First-principles data

With GW (G0W0 from LDA), we obtain for rhombohedral KNbO3 [R3m, No. 160] a computed bandgap energy of 3.61 eV. Calculations on CsInBrF2 [Imm2, No. 44] with DFT-PBE yield a hole effective mass (harmonic mean over directions) of 1.301 m_0. With DFT-PBEsol, we obtain for GeSb2Te4 [I-4m2, No. 119] (on the lattice of SnSb2Te4) a nearest-neighbor distance averaged over all atoms of 3.031 Å and an average nearest-neighbor distance at the 6-coordinate Ge site of 3.041 Å. With DFT-PBE, we obtain for WMoTe4 [Cc] (remark: doubtful: it includes the strain energy of another functional's geometry) a formation energy of -0.18 eV/atom. Calculations on BiSi3 [Im-3m, No. 229] (-1% biaxial strain in the (001) plane) with WC yield an average DOS within approximately ±0.2 eV of the Fermi level of 0.536 states/eV per atom, an energy relative to the unstrained structure of 2.742 meV per atom and a mean biaxial stress (tension positive) of -2.211 GPa. With PBE+D3(BJ), we obtain for Cs2Zn3N2S [P6/mmm] (remark: doubtful: the gap is so narrow that the bands may be inverted) a hole effective mass (harmonic mean over directions) of 0.588 m_0. Calculations on MgNi2Ga [Fm-3m, No. 225] with PET-OMat-S (machine-learned potential) yield a V/N of 12.9 Å³/atom. With DFT-PBE, we obtain for AuBi2 [Fm-3m] (on the lattice of AuIn2) a bulk modulus B of 140 GPa.